First-principles data

crystal; case; functional; remark; result
tetragonal NbRu; r2SCAN structure; HSE06 + Boltzmann transport with a constant relaxation time; "the same calculation in r2SCAN missed its lab check on Hall coefficients for a constant mean free path; the lattice has imaginary phonons at 295 K in one or more functionals; the mean Hall coefficient's sign depends on the scattering that is assumed"; "weak-field ordinary Hall coefficient at 295 K with the magnetic field along the a axis 0.161 ×10⁻¹⁰ m³/C; low-field ordinary Hall coefficient RH at 295 K for B ∥ c 0.548 ×10⁻¹⁰ m³/C; ordinary RH at 295 K (low-field limit, directional average, negative if electron-like) 0.290 ×10⁻¹⁰ m³/C"
dissociation of CH3CH2CH2CH3* into CH3CH2CH2CH2* and H* on Si-terminated hexagonal MoSi2(10-11); -; RPBE//rev-vdW-DF2; the reactant is unbound in this method, so this means little; activation energy from the adsorbed reactant 1.67 eV
interstitial C solute atom at the Σ27 asymmetric grain boundary of bcc Mo, (1 -4 1)/(-11 -4 5), 35.4°; site ranked 21 of 67 from the most stable by a learned potential, 0.79 solute atoms per nm²; r2SCAN; -; "shortest carbon-molybdenum distance 2.04 Å; Q_Bader of solute C -1.55 e; Voronoi cell volume of the C solute 9.8 Å³"
4H-SiC; C–B defect pair (C_Si–B_Si), 4H polytype, charge +1, C1 symmetry, atom: the defect's B, with 3 C as neighbours; r2SCAN; "the structure may be metastable in r2SCAN; the structure changed as it relaxed; further local modes may be missing"; "single-atom spring constant k_max along the stiffest direction with all other atoms clamped 23.1 eV/Å²; on-site force constant along the intermediate principal axis (all other atoms fixed) 22.7 eV/Å²; self-force constant along the softest principal axis with the rest of the lattice frozen 14.2 eV/Å²"